{"compound": "3C-SiC", "space_group": "F4̄3m, #216", "method": "rSCAN", "remark": "doubtful: it includes the strain energy of another functional's geometry", "ΔE relative to P63mc (form 1) [meV atom⁻¹]": -0.14}
{"compound": "wurtzite ZnS", "system": "initial structure: wurtzite", "method": "PET-OMat-S (machine-learned potential)", "ΔE relative to P63mc (form 1) [meV atom⁻¹]": 1.29}